Calculated properties

According to RPBE, a Si dangling bond (backed by three O) near the interface of SiO2 on Si(001) under 1.5% biaxial compression (3.6 Å into the amorphous SiO2 from interface 2, total charge 0, reaction: Si• + H2 → Si-H + H) (remark: one path at one site in one model; the same calculation in HSE06 missed its lab check) has a forward barrier of 0.55 eV, a reverse barrier of 0.00 eV and a reaction energy (final less initial state) of 0.55 eV.